DFT results

Compound  Symmetry  Case  Theory  Formation energy E$_{f}$ [eV]
Ba2TiSnO6  Amm2  neutral Ba vacancy, 30-atom cell, from the pure elements  GGA-PBEsol  9.04